DFT results

formula  method  spin polarisation of the current, negative for the minority spin [%]  lowest plasma frequency of any direction [eV]  highest plasma frequency of any direction [eV]  resistivity times mean free path [10⁻¹⁶ Ω m²]  resistivity times mean free path, along the best axis [10⁻¹⁶ Ω m²]  resistivity times mean free path, along the worst axis [10⁻¹⁶ Ω m²]
famatinite (Cu3SbS4)  r2SCAN meta-GGA  0.00  0.87  1.03  129.3  121.4  148.9